First-principles data

crystal & system & method & remark & ¹⁹⁷Au isotropic hyperfine coupling constant [MHz] & ¹⁹⁷Au hyperfine anisotropy parameter (A$_∥$ − a$_{iso}$)/2 [MHz] \\
\hline
diamond cubic Si & Au$_\text{Si}$-Mn$_\text{i}$ complex, charge -1, spin 5/2, about C3v symmetry, nucleus: Au with 4 Si at 2.33 to 2.43 Å and 1 Mn at 2.52 Å, part of the defect, 2.52 Å from the atom with the most spin & HSE & transition-metal guests' couplings missed their lab check; sensitive to the k-mesh & -0.25 & -0.76 \\
diamond (C) & Au$_\text{C}$ defect, charge 0, spin 3/2, about Td symmetry, nucleus: Au with 4 C at 1.91 Å, part of the defect and with the most spin & r2SCAN on HSE06 geometries & transition-metal guests' couplings missed their lab check; the orbital term is left out, and may be large & -89.1 & 0.00 \\